crystal; space group; system; theory; ΔE vs. the undeformed cell [meV atom⁻¹]; shearing stress (τ) [GPa]
monoclinic Ti5Mo3C2N2; C2, monoclinic; shear strain of +2.25% between the [100] and [010] directions; PET-MAD-S 1.6 (machine-learned potential); 2.033; 2.324